Calculated properties

Formula & Symmetry & Case & Theory & Remark & Result \\
\hline
Co3Ni4 & I4/mmm & +2.4% uniaxial strain along [001] & PET-OMat-S (machine-learned potential) & - & strain energy per atom 3.254 meV/atom; uniaxial stress (+ tensile, − compressive) 4.078 GPa \\
AlGa$_3$In$_4$As$_8$ & P$\bar{4}$m2, tetragonal & uniaxial strain ε = +1.5% along [110] & DFT (r2SCAN) & - & strain energy per atom 1.212 meV/atom; uniaxial stress (+ tensile, − compressive) 1.016 GPa \\
D019 Co$_3$Mo & - & uniaxial strain ε = -3% along [1$\bar{1}$00] & SevenNet-0 (machine-learned potential) & - & strain energy per atom 7.158 meV/atom; uniaxial stress (+ tensile, − compressive) -6.507 GPa \\
NiPt$_4$Fe$_5$ & P4/mmm, tetragonal & uniaxial strain ε = -0.75% along [001] & PET-OMat-S (machine-learned potential) & - & strain energy per atom 0.414 meV/atom; uniaxial stress (+ tensile, − compressive) -1.413 GPa \\
enstatite (magnesium metasilicate) & - & [010]–[001] shear strain: +4.5% & DFT (r2SCAN) & - & strain energy per atom 5.380 meV/atom; stress in shear 3.664 GPa \\
NbTi$_3$C$_2$N$_2$ & R3m, rhombohedral & uniaxial strain ε = -4.5% along [11$\bar{2}$0] & PET-OMat-S (machine-learned potential) & - & strain energy per atom 26.23 meV/atom; uniaxial stress (+ tensile, − compressive) -18.75 GPa \\
PdKF$_6$ & R$\bar{3}$m, rhombohedral & uniaxial strain ε = -2.4% along [1$\bar{1}$00] & MACE-MPA-0 (machine-learned potential) & - & strain energy per atom 0.194 meV/atom; uniaxial stress (+ tensile, − compressive) -0.158 GPa \\
In2Al5As4Sb3 & R3m & +1.5% uniaxial strain along [0001], other dimensions held & PET-OMat-S (machine-learned potential) & - & strain energy per atom 1.983 meV/atom; uniaxial stress (+ tensile, − compressive) 1.509 GPa \\
Zn$_4$NiZr$_5$ & P4/mmm, tetragonal & under biaxial strain of +1.6% in the (001) plane, other dimensions fixed & MACE-MPA-0 (machine-learned potential) & - & strain energy per atom 6.541 meV/atom; average in-plane stress (tensile positive) 3.497 GPa \\
Ga$_2$In & I4/mmm, tetragonal & under biaxial strain of +3% in the (001) plane, other dimensions fixed & DFT (r2SCAN) & doubtful: the k-mesh, or the interpolation on it, may be too coarse & strain energy per atom 13.21 meV/atom; average in-plane stress (tensile positive) 2.853 GPa \\
Na2O & Fd-3m & +1% biaxial strain in the (111) plane & PET-OMAD-S+D3(BJ) (machine-learned potential) & - & strain energy per atom 0.741 meV/atom; average in-plane stress (tensile positive) 0.278 GPa \\
MgZnO2 & Cm & +0.8% biaxial strain in the (001) plane & rigid-ion Morse (force field) & - & strain energy per atom 0.709 meV/atom; average in-plane stress (tensile positive) 1.198 GPa \\